Calculated properties

r2SCAN run on O-deficient site (V_O) with added H close to the a-Al2O3/a-In3GaZn2O8 interface, distance from interface 2 into the amorphous In3GaZn2O8: 0.6 Å (remark: one site in one model; a lower structure may be missing; the passivant doesn't stay bonded at the defect; not checked against measurements) finished: binding energy (positive if bound) relative to interstitial H 5.3 Å into the amorphous In3GaZn2O8, Fermi level at the VBM of amorphous In3GaZn2O8 = -0.85 eV, energy to release H to an interstitial site 5.3 Å into amorphous In3GaZn2O8, Fermi level at mid-gap of amorphous In3GaZn2O8 = -0.85 eV